DFT results

MACE-MPA-0 (machine-learned potential) predicts that Rh3NiAl4 (P4/mmm) (remark: without LO-TO splitting) has a top zone-centre optical mode of 367 cm^-1.
HSE06 hybrid DFT gives SrInAlTeSe3 (Aem2) (remark: doubtful: it includes the strain energy of another functional's geometry) an E_mix (ref. SrInAlTe4 and SrInAlSe4, both P4/nbm) of 14.05 meV atom⁻¹.
r2SCAN meta-GGA predicts that GdScO2 (R-3m) (remark: without LO-TO splitting) has a top zone-centre optical mode of 633 cm^-1.
PET-MAD-S 1.6 (machine-learned potential) predicts that Rh2CdGa3 (Fmmm) has an average volume per atom of 17.8 Å3/atom.
GGA-PBEsol predicts that CuMgZnAlS4 (I-4) has a formation enthalpy of -0.98 eV/atom.
mBEEF gives In4LaY (F-43m) a formation enthalpy of -0.55 eV/atom.
BEEF-vdW predicts that Pd2CuSn4 (R-3m) (remark: doubtful) has a density of states within about 0.2 eV of the Fermi energy of 0.405 states/eV per atom.
HSEsol predicts that Pt5In (P-62m) has a density of states within about 0.2 eV of the Fermi energy of 0.771 states/eV per atom.